Calculated properties

low-cristobalite SiO2(101) (single-silanol coverage: 4.9 nm⁻²), band of the O-H stretch of weakly hydrogen-bonded OH bonded to Al and Si (one mode per cell) at the reacting site after the step O-SiMe3* + AlMe2(OiPr) → O-AlMe(OiPr)* + SiMe4 (earlier: SiMe3(NMe2) binds at O-H and loses NMe2 as HNMe2), 1.6 nm² cell; PBEsol (remark: such values missed their lab check in r2SCAN+rVV10; the product may have lower forms); harm. freq. 3425 cm⁻¹